First-principles data

Task: estimate the GGA-PBEsol result for GaAlPSb [Pmm2, No. 25] (-2.4% [010] uniaxial strain).
Answer: longest distance from Sb to its first shell of neighbours 2.609 Å and mean transverse strain 0.594 %